Computed values

crystal & symmetry & case & theory & remark & mean electron effective mass [m_e] & lab value \\
\hline
β-NaN3 & - & under 7.5 GPa & PBEsol & - & 1.32 & - \\
YGaN2 & P-4m2 & - & PBEsol & - & 0.22 & - \\
perovskite KMgF3 & Pm-3m & - & r²SCAN & - & 0.52 & - \\
wurtzite AlN & - & (0001) in-plane biaxial strain of +2%, no out-of-plane cell relaxation & PBEsol & - & 0.28 & - \\
ordered Cs0.75Rb0.25H & Pm-3m & - & r²SCAN & - & 0.50 & - \\
KYTe2 & R-3m & - & PBEsol & - & 0.44 & - \\
AlB3N4 & Cm & - & PBEsol & - & 0.47 & - \\
half-Heusler TiCoSb & - & +1.2% (001) biaxial strain & PBEsol & doubtful & 2.17 & - \\
In3BN4 & R-3m & - & LAK & - & 0.11 & - \\
In2GaAlN4 & P-42m & - & PBEsol & - & 0.11 & - \\
TlCl & Fm-3m & - & PBEsol & - & 0.32 & TlCl (Pm-3m): electron mass 0.56 m_e (polaron mass, low temperature, cyclotron resonance) \\
In2AlN3 & Imm2 & - & r2SCAN+D4 & - & 0.13 & - \\
cubic CdS & F-43m & -1.5% (111) biaxial strain & PBEsol & - & 0.11 & unstrained CdS (wurtzite, P63mc): electron mass 0.208 m_e \\
argutite (GeO2) & - & under 1.5 GPa & r2SCAN+D3(BJ) & - & 0.26 & - \\
SrGaSiH & P3m1 & -1% biaxial strain in the (0001) plane & PBEsol & - & 0.30 & - \\
BN & F-43m & - & non-SCC DFTB (tight binding) & - & 0.53 & - \\
ScYGaN3 & P3m1 & - & PBEsol & - & 0.35 & - \\
ordered In0.5Al0.5N & R3m & -1.5% (0001) biaxial strain & PBE & - & 0.14 & - \\
O3-NaScO2 & - & (0001) in-plane biaxial strain of +2%, no out-of-plane cell relaxation & PBEsol & - & 1.22 & - \\
MgZn2O3 & I4/mmm & -1.5% strain applied along the [001] axis & PBEsol & - & 0.23 & - \\
Ba4Cl5F3 & P-43m & - & PBEsol & - & 0.46 & - \\
tetragonal rutile SnO2 & - & +1.5% (001) biaxial strain & mBJ & - & 0.29 & unstrained SnO2 (P42/mnm): electron mass 0.3 m_e (density-of-states) \\
Li2CN2 & I4/mmm & -1.5% (001) biaxial strain & r²SCAN & - & 0.70 & - \\
gamma-CuBr & - & - & GFN1-xTB (tight binding) & - & 0.32 & electron mass 0.25 m_e (cubic (Td), single crystal) \\
InAl2As2Sb & I-4m2 & - & PBEsol & - & 0.07 & - \\
NaLi2Sb & Fm-3m & - & r²SCAN & - & 0.28 & - \\
ordered Ga0.5Al0.5P & P-4m2 & - & GLLB-SC & - & 0.47 & - \\
Ca3NSb & Pm-3m & on the lattice of Ca3NBi & PBEsol & - & 0.15 & - \\
rocksalt MgO & - & - & WC & - & 0.35 & - \\
LaOCl & P4/nmm & at 3 GPa & PBEsol & - & 0.64 & - \\
KLaS2 & R-3m & - & PBEsol & - & 0.66 & - \\
Ga2InN3 & P3m1 & - & PBE & - & 0.08 & - \\